Crystal & Symmetry & Case & Functional & Remark & Most positive thermodynamically stable charge state [e] & Lowest value of q among the stable charge states [e] \\
\hline
PZT 50/50 & #160 & silicon-for-zirconium substitution (Si$_{\mathrm{Zr}}$) & r2SCAN with HSE06 band edges & a further charge may be stable & 2 & 0.00 \\
rhombohedral yttrium oxyfluoride & #166 & arsenic-for-yttrium substitution (As$_{\mathrm{Y}}$) & DFT-HSE06 & - & 2 & -2 \\